Computed values

crystal & symmetry & method & remark & ΔE$_{f}$ [eV per atom] & lab value \\
\hline
W$_{2}$MoSi & P4$_{2}$/mmc & LAK & doubtful: it includes the strain energy of another functional's geometry & -0.07 & - \\
Nb$_{2}$WTaC$_{4}$ & Cm & BLYP & - & -0.26 & - \\
NbCu & Pmmn & SCAN+rVV10 & doubtful: it includes the strain energy of another functional's geometry & 0.11 & - \\
AlNi2Cu3 & P6/mmm & WC & doubtful: it includes the strain energy of another functional's geometry & 0.00 & - \\
MgIn$_{2}$TiO$_{6}$ & R3 & BEEF-vdW & - & -2.27 & - \\
NaCd$_{2}$GaS$_{4}$ & I$\bar{4}$2m & N12 & doubtful: it includes the strain energy of another functional's geometry & -0.73 & - \\
HfZrNb$_{2}$Ge$_{2}$ & I4mm & PBEsol & - & -0.72 & - \\
Gd$_{3}$ZrO & P$\bar{4}$m2 & PBEsol & - & -1.15 & - \\
Ga$_{2}$AlSb$_{2}$As & Imm2 & PBEsol & - & -0.19 & - \\
Au$_{2}$Sn & Cmc2$_{1}$ & PBEsol & - & -0.09 & - \\
CdHg$_{2}$Mn$_{2}$O$_{5}$ & R3m & r2SCAN+rVV10 & doubtful: it includes the strain energy of another functional's geometry & -1.09 & - \\
Ga$_{2}$Al$_{5}$As$_{5}$Bi$_{2}$ & R3m & PET-OMat-S (machine-learned potential) & - & -0.27 & - \\
BeZnSi2Sb4 & I-4 & PET-MAD-S 1.6 (machine-learned potential) & - & 0.01 & - \\
In$_{4}$AlAs$_{2}$Bi$_{3}$ & Imm2 & SOGGA & - & 0.04 & - \\
LuScAsTe & R3m & LAK & - & -1.30 & - \\
Cs$_{3}$Au$_{2}$Br & P4/mmm & HSE06 & doubtful: it includes the strain energy of another functional's geometry & -0.82 & - \\
SeO$_{2}$ & Ama2 & HSE06 & doubtful: it includes the strain energy of another functional's geometry & -0.59 & SeO2 (tetragonal, P42/mbc): formation enthalpy = -225.4 kJ/mol (298.15 K) \\
SrInSnH & P3m1 & MACE-MPA-0 (machine-learned potential) & - & -0.39 & - \\
Pb$_{4}$ZnS$_{3}$Se$_{2}$ & I4mm & PET-MAD-S 1.6 (machine-learned potential) & - & -0.63 & - \\
SrCa$_{2}$Cu & P4mm & PBEsol & - & 0.03 & - \\
WCuSe2 & P63mc & PET-OMat-S (machine-learned potential) & - & 0.02 & - \\
PdCu$_{3}$ & P6$_{3}$/mmc & MACE-MPA-0 (machine-learned potential) & - & -0.10 & - \\
CaInSnH & P3m1 & rSCAN & - & -0.36 & - \\
ordered Mg$_{0.2}$Hg$_{0.8}$Te & I$\bar{4}$m2 & PBEsol & - & -0.27 & - \\